Computed values

CaGdTl2 (space group Amm2) was studied in r2SCAN, where its highest magnetic moment on any atom equals 7.28 μ_B, its saturation magnetization equals 0.00 T, its spin polarization ratio at the Fermi energy (absolute value) equals 0.00 % and its energy advantage of parallel spin alignment over the best alternative arrangement equals -9 meV per magnetic atom.
FeCoP(100) surface (space group F-43m) was studied in r2SCAN, where its WF equals 4.13 eV.
normal spinel Mg2SnO4 (gap: HSE06) was studied in the Bethe-Salpeter equation (on r²SCAN's bands), where its BSE-calculated electron–hole binding energy of the lowest-lying spin-singlet exciton equals 0.357 eV, its E(first bright exciton) − E(S1) equals 0.000 meV, its offset above S1 of the lowest singlet exciton that is not optically dark equals 0.000 meV, its total oscillator strength density of the lowest-lying bright exciton equals 1.74 per nm³ and its oscillator strength of the first bright exciton along its strongest polarization direction equals 1.7 per nm³.
Within rev-vdW-DF2, PdGaF7 (space group P-1) is found to have an average volume per atom of 12.4 Å3/atom.
Within HSE06, Na3HI2 (space group C2/c) is found to have a calculated smallest valence-to-conduction band separation at the same k-point of 5.20 eV and a calculated band gap in the presence of spin-orbit coupling of 4.99 eV.
Within RPBE, UHfC2(10-14) surface (space group R-3m) is found to have a RPBE E_ads(N2, molecular) of -0.35 eV.
Within r2SCAN, Na8Ba3SrMg4(PO4)8 (space group P-3) is found to have a total magnetic moment per atom of 0.00 μB/atom.
The H interstitial (H_i) in Cr3Si5B (space group Cmcm) was studied in r2SCAN, where its binding energy (BE) of one additional H atom equals -1.52 eV, its relaxation volume Ω_rel of an interstitial hydrogen atom equals 3.8 Å^3 and its change in total cell magnetisation on addition of one hydrogen atom equals 0.01 μ_B.